Simulation summary

| compound | symmetry | method | result |
|---|---|---|---|
| AgIn2AsS2 | I-4m2 | DFT (PBEsol) | elastic stiffness c44 23.94 GPa; VRH Poisson's ratio 0.358; polycrystalline longitudinal elastic wave velocity vl 4.035 km/s; speed of sound (shear waves, polycrystal) 1.897 km/s; Debye temperature from elastic constants 216.5 K |
| In2GaAl2Sb5 | I-4m2 | PET-MAD-S 1.6 (machine-learned potential) | elastic stiffness c44 31.33 GPa; VRH Poisson's ratio 0.282; HV (empirical estimate) 3.577 GPa; polycrystalline longitudinal elastic wave velocity vl 3.922 km/s; speed of sound (shear waves, polycrystal) 2.161 km/s; Debye temperature from elastic constants 227.1 K |
| ordered Ga0.625In0.375P | P3m1 | MACE-MPA-0 (machine-learned potential) | elastic stiffness c44 30.66 GPa; VRH Poisson's ratio 0.291; HV (empirical estimate) 5.240 GPa; polycrystalline longitudinal elastic wave velocity vl 5.282 km/s; speed of sound (shear waves, polycrystal) 2.867 km/s; Debye temperature from elastic constants 334.3 K |
| NaTiFeBiO6 | R3 | SevenNet-0 (machine-learned potential) | elastic stiffness c44 32.30 GPa; maximum zone-centre phonon frequency ω_max of the modelled cell 643.4 1/cm; VRH Poisson's ratio 0.310; polycrystalline longitudinal elastic wave velocity vl 4.958 km/s; speed of sound (shear waves, polycrystal) 2.603 km/s; Debye temperature from elastic constants 376.5 K |